DFT results

According to PBEsol, HgZnSTe (space group P3m1) has a shear modulus (Hill average) of 14.07 GPa, a Young's modulus (Hill average) of 38.58 GPa, an elastic constant C11 of 63.17 GPa, an elastic constant C12 of 40.54 GPa, an elastic constant C13 of 36.67 GPa and an elastic constant C33 of 101.5 GPa.
According to PET-OMat-S (machine-learned potential), Ni<sub>2</sub>AgTe<sub>4</sub> (space group Fd-3m) has a shear modulus (Hill average) of 19.21 GPa, a Young's modulus (Hill average) of 52.16 GPa, an elastic constant C11 of 83.20 GPa, an elastic constant C12 of 49.99 GPa, an elastic constant C44 of 21.18 GPa and a Poisson's ratio (Hill average) of 0.358.